{"formula": "polar orthorhombic (Pca21) ZrO2 with Si on 3.12% of the cation sites and Ce on 3.12% of the cation sites", "case": "stress-free, one quasi-random Zr30SiCeO64 cell, single domain, axis 1 the long one and 3 along the polarization as counted from fluorite", "xc": "r2SCAN meta-GGA", "remark": "not checked against measurements", "effective piezoelectric coefficient d33,f of a clamped film along c [pm/V]": -4.74}
{"formula": "polar orthorhombic (Pca21) HfO2 with Sc on 12.5% of the cation sites and compensating vacancies on 3.12% of the O sites", "case": "single-domain (001) epitaxial film at 0% in-plane biaxial strain, single Hf28Sc4O62 SQS, 1 ∥ long axis, 3 ∥ polarization defined relative to the fluorite phase", "xc": "DFT-LDA", "remark": "not checked against measurements", "effective d33 of a film clamped by its substrate, along the film normal [pm/V]": -2.38}